DFT results

With r2SCAN+rVV10, we obtain for Pa2SnS6 (protactinium tin sulfide) (space group C2/c, monoclinic) an EFG Vzz (Pa) of 16.1 ×10²¹ V/m², an electric field gradient asymmetry η at the protactinium nucleus of 0.23, an EFG Vzz (Sn) of 4.65 ×10²¹ V/m² and an electric field gradient asymmetry η at the tin nucleus of 0.08. Calculations on silver(I) selenate (Ag2SeO4) (space group I-42m, tetragonal) with r2SCAN yield a closest Se–O contact distance of 1.66 Å and a closest Ag–O contact distance of 2.37 Å. With r2SCAN, we obtain for CeSc3Ru3 (space group R3m) a volume per atom of 19.0 Å³/atom. Calculations on intermetallic CuAg2ZnGa (space group Imm2, orthorhombic) with r2SCAN yield a closest Cu–Ga contact distance of 2.48 Å, a closest Cu–Zn contact distance of 2.50 Å and a closest Ag–Zn contact distance of 2.69 Å. Calculations on Ba4AuBi2As2 (barium gold bismuth arsenide) (space group C2/m, monoclinic) with r2SCAN+rVV10 yield an EFG Vzz (Ba) of 8.61 ×10²¹ V/m², an electric field gradient asymmetry η at the barium nucleus of 0.65, an unsigned quadrupole coupling constant (QCC) of Ba of 49.1 MHz, a position of the highest-frequency peak in the barium NQR spectrum of 26.2 MHz, an EFG Vzz (Bi) of 84.1 ×10²¹ V/m² and an electric field gradient asymmetry η at the bismuth nucleus of 0.95. Calculations on SrAuF4 (space group I4/mcm) with r2SCAN yield a pressure derivative of the band gap of 2.8 meV/GPa, a calculated change in band gap per unit volumetric strain of -0.19 eV, a calculated hydrostatic deformation potential of the lowest direct gap (dE/d ln V) of -0.24 eV, a log-log slope of magnetic moment versus volume of 0.05 and a bulk modulus of elasticity of 68.7 GPa. Calculations on La4ZrN4 (lanthanum zirconium nitride) (space group R-3m, rhombohedral) with r2SCAN+rVV10 yield a closest Zr–N contact distance of 2.35 Å and a closest La–N contact distance of 2.43 Å. With r2SCAN+rVV10, we obtain for Tl4ZnCl6 (thallium zinc chloride) (space group Cc, monoclinic) a formation energy per atom of -1.26 eV/atom. Calculations on intermetallic PdAu5Sn8 (space group I-4, tetragonal) with r2SCAN yield a DOS at the Fermi level (SOC included) of 0.38 per eV per atom. With r2SCAN, we obtain for VCrP (vanadium chromium phosphide) (space group Ima2, orthorhombic) a partial DOS of V 3d states at EF per eV and V atom of 0.79, a partial DOS of Cr 3d states at EF per eV and Cr atom of 0.75 and a partial DOS of P 3p states at EF per eV and P atom of 0.059. With r2SCAN, we obtain for AcO(NO3) (space group Pmmn, orthorhombic) a hole eff. mass (b direction) of 1.6 m0, a hole mass along the a-axis of 3.7 m0 and an effective hole mass along the crystallographic c axis of 5.5 m0. With r2SCAN with spin–orbit coupling, we obtain for sodium trifluoromanganate (NaMnF3) (space group R3c, rhombohedral) a magnetic anisotropy energy density of -0.016 MJ/m³ and a magneto-crystalline anisotropy energy E_MCA of -0.0064 meV per magnetic atom.